Computed values

Calculations on a 2D sheet of ordered PtS₀.₂₅Se₁.₇₅ (Pm, no. 6) (2 ML) with vdW-DF-cx (remark: doubtful) yield an E_vac − E_CBM of 4.7 eV.
Calculations on a (11-20)-oriented beta-sodium disulfide surface (d_slab = 6.7 Å) with r²SCAN yield an ionization potential (IP) of 4.3 eV.
Calculations on a neutral Se vacancy (site 1 of 3) in NbMoSSe3 (P3m1) (24-atom cell) with PBE+D2 yield a near-Fermi-level density of states (DOS, window half-width ≈ 0.4 eV) of 0.290 states/eV per atom.
With HSE06@PBE, we obtain for a (10-10)-oriented film of zinc(II) sulfide (roughly 10 Å in thickness, outermost S sites occupied by Te) an ionization potential (IP) of 4.9 eV.
Calculations on a (010)-oriented NiFe surface (Cmmm, no. 65) (d_slab = 5.4 Å) with GGA-PBE yield a calculated E_g of 0.0 eV.
Calculations on Zr at the Hf position (ZrHf) in hafnium mononitride (P6₃/mmc, no. 194) (biaxial ε_∥ = -3% on (0001), 12.5% Zr) with GGA-PBE yield a near-Fermi-level density of states (DOS, window half-width ≈ 0.4 eV) of 0.282 states/eV per atom.
With MACE-MPA-0 (machine-learned potential), we obtain for a neutral Ni vacancy in MgNiH2 (P4/mmm) (under +1% of biaxial strain in the (001) plane (on the ordered crystal's own axes), 32-atom cell, from the pure elements) a ΔE_f of 0.3 eV.
Calculations on a (10-11)-oriented dirubidium oxide surface (R-3m, no. 166) (d_slab = 18.2 Å) with r²SCAN yield an ionization potential (IP) of 1.6 eV.